Calculated properties

Q: What does DFT (LDA) give for tetragonal B2AsSb (P-4m2)?
A: The lowest optical phonon at the zone centre (negative if imaginary) is 155.0 cm⁻¹.

Task: estimate the MACE-MPA-0 (machine-learned potential) result for orthorhombic Pb3ZrTi2O9 (Cmmm).
Answer: lowest optical phonon at the zone centre (negative if imaginary) -187.2 cm⁻¹

Task: estimate the PET-OMat-S+D3(BJ) (machine-learned potential) result for orthorhombic antimony sulfide bromide (Pnma).
Answer: lowest optical phonon at the zone centre (negative if imaginary) 28.45 cm⁻¹

Task: estimate the SevenNet-l3i5 (machine-learned potential) result for orthorhombic HfSnGe2O8 (Cmm2).
Answer: lowest optical phonon at the zone centre (negative if imaginary) 108.3 cm⁻¹

Task: estimate the PBE+D3(BJ) result for trigonal ordered GaTe0.75S0.25 (P3m1) (biaxially strained by -3% in the (0001) plane, cell otherwise fixed).
Answer: lowest optical phonon at the zone centre (negative if imaginary) 21.95 cm⁻¹

Task: estimate the DFT (PBE) result for indium mononitride (biaxial ε_∥ = -2.25%, (11-20) plane).
Answer: lowest optical phonon at the zone centre (negative if imaginary) 80.70 cm⁻¹

Task: estimate the DFT (PBEsol) result for defect chalcopyrite mercury gallium sulfide (uniaxial [001] strain of +2%, laterally clamped).
Answer: lowest optical phonon at the zone centre (negative if imaginary) 58.09 cm⁻¹

Task: estimate the revPBE result for cubic perovskite barium zirconium oxide (uniaxial [111] strain of +2.4%, laterally clamped).
Answer: lowest optical phonon at the zone centre (negative if imaginary) 61.12 cm⁻¹